DFT (r2SCAN) predicts that tetragonal Li2NiH4 (space group I4/mmm) has a G_VRH of 16.00 GPa, a Hill-averaged Young's modulus of 41.50 GPa, an elastic constant C11 of 99.39 GPa, an elastic constant C12 of 3.91 GPa and an elastic constant C13 of 5.82 GPa.
DFT-PBEsol predicts that tetragonal WMoO6 (space group P4mm) (-2% biaxial strain in the (001) plane) has a volume of 13.7 Å³ per atom.